Simulation summary

We ran DFT (r2SCAN) on LaBiIrO₆ (P1̄, triclinic) and found that its gain of a non-collinear order over the lowest collinear one is 0.0 meV per magnetic atom, its gain of a non-collinear order with the crystal held is 0.0 meV per magnetic atom, its gain of a non-coplanar order over the lowest flat or collinear one is 0.0 meV per magnetic atom, its gain of the lowest order found, collinear or not, over the try's own is 0.0 meV per magnetic atom, its net moment per magnetic atom with spins free to turn is 0.00 μB and its magnetisation with spins free to turn is 0.00 T.